Computed values

compound  theory  remark  ΔG of adsorption at 200 °C and a pressure of 10 Pa, harmonic adsorbate model [eV]  ΔG of adsorption at 300 °C and a pressure of 10 Pa, harmonic adsorbate model [eV]  ΔG of adsorption at 400 °C and a pressure of 10 Pa, harmonic adsorbate model [eV]
atomic Cl adsorbed on Al/Co-terminated CoAl(110)  RPBE//rev-vdW-DF2  the same calculation in rev-vdW-DF2 missed its lab check on binding energies  -2.23  -2.02  -1.81
SiBr2 on the (110) surface of molybdenum  r2SCAN+rVV10//rev-vdW-DF2  the same calculation in rev-vdW-DF2 missed its lab check on binding energies; some starts fell apart, so it may be short-lived  -2.44  -2.19  -1.93